According to r2SCAN+rVV10, SnNiSc(10-10) surface [P-62m, hexagonal] (6.2 Å film) has a N(E) within ~0.2 eV of EF of 0.645 states/eV per atom. At the mBEEF level, PtCo2(100) surface [Pnma, orthorhombic] (10.3 Å film) shows a N(E) within ~0.2 eV of EF of 0.727 states/eV per atom, a degree of spin polarisation around EF of -62.91 % and a largest atomic spin magnetic moment of 2.097 μB. At the r2SCAN+SOC level, the (10-10) surface of Mg3La3Ir2Au [P-62m] (13.1 Å film) shows a N(E) within ~0.2 eV of EF of 0.599 states/eV per atom. According to MS-PBEl, ordered Sr0.5Ca0.5Ga(110) surface [Amm2, orthorhombic] (9.1 Å film) has a N(E) within ~0.2 eV of EF of 0.624 states/eV per atom. At the AM05 level, the (11-20) surface of Nb4AlC2As [P-6m2] (6.4 Å film) shows a N(E) within ~0.2 eV of EF of 0.665 states/eV per atom. At the r2SCAN level, Pt2Ti2Mg(100) surface [P4/mbm, tetragonal] (3.8 Å film) shows a N(E) within ~0.2 eV of EF of 1.277 states/eV per atom. According to r2SCAN, a (0001) film of Ir3Rh (about 11 Å thick, with Co for the outermost Ir) has a N(E) within ~0.2 eV of EF of 1.139 states/eV per atom, a degree of spin polarisation around EF of -16.05 % and a largest atomic spin magnetic moment of 2.210 μB. According to SOGGA, PbCa(110) surface [P4/mmm, tetragonal] (15.1 Å film) has a N(E) within ~0.2 eV of EF of 0.548 states/eV per atom. According to HISS, GaPt3Fe(001) surface [C2/c, monoclinic] (8.7 Å film) has a N(E) within ~0.2 eV of EF of 0.348 states/eV per atom and a degree of spin polarisation around EF of -7.58 %. At the PBEsol level, Al3RhMg3Si2(10-10) surface [P-62m, hexagonal] (5.8 Å film) shows a N(E) within ~0.2 eV of EF of 0.508 states/eV per atom. At the PBEsol level, GaFe5(100) surface [C2/m, monoclinic] (13.8 Å film) shows a N(E) within ~0.2 eV of EF of 0.813 states/eV per atom, a degree of spin polarisation around EF of -17.20 % and a largest atomic spin magnetic moment of 2.632 μB. At the HSE06 level, Pd5Mo(010) surface [Cmmm, orthorhombic] (17.4 Å film) shows a N(E) within ~0.2 eV of EF of 0.531 states/eV per atom. At the rMS-RPBEl level, a 2D sheet of TiSTe [P2/m, monoclinic] (2 layers) shows a N(E) within ~0.2 eV of EF of 0.251 states/eV per atom. At the HSE06 level, Al3RhSc3Si2(10-10) surface [P-62m, hexagonal] (11.4 Å film) shows a N(E) within ~0.2 eV of EF of 0.309 states/eV per atom. According to r2SCAN, a (001) film of BaIrAs2 (about 11 Å thick (on the ordered crystal's own axes), with Ni for the outermost Ir) has a N(E) within ~0.2 eV of EF of 0.600 states/eV per atom. At the HSE06 level, Pd3PtMg2(010) surface [Cmmm, orthorhombic] (6.1 Å film) shows a N(E) within ~0.2 eV of EF of 0.435 states/eV per atom.